orthorhombic Pd2PtSe (Cmcm, no. 63) | r²SCAN | E_f -0.1 eV per atom
orthorhombic Cs3ReO5 (Cmcm, no. 63) | r²SCAN | E_f -2.0 eV per atom
hexagonal Ta2CuAl3 (P63/mmc, no. 194) | r²SCAN | E_f -0.4 eV per atom
monoclinic Co3Rh2Pd4 (Cm, no. 8) | r²SCAN | E_f 0.0 eV per atom
orthorhombic NiGeAs (Pmn21, no. 31) | r²SCAN | E_f -0.2 eV per atom
ferroelectric LiTaO3 (R3c, no. 161) | r²SCAN | E_f -3.0 eV per atom [lab value: formation enthalpy = -1419.2 kJ/mol (hexagonal, 298 K)]
Pt2CuZn (P4/mmm) | r²SCAN | E_f -0.4 eV per atom
hexagonal Ti5AlSn3 (P63/mcm, no. 193) | r²SCAN | E_f -0.4 eV per atom
tetragonal Ag2CdSiS4 (I-42m, no. 121) | r²SCAN | E_f -0.6 eV per atom
cubic ThMnCo4 (F-43m, no. 216) | r²SCAN | E_f -0.1 eV per atom
cubic La4InTe3 (Pm-3m, no. 221) | r2SCAN+rVV10 | E_f -1.6 eV per atom
CrMn5N2 (Cmmm) | r²SCAN | E_f -0.4 eV per atom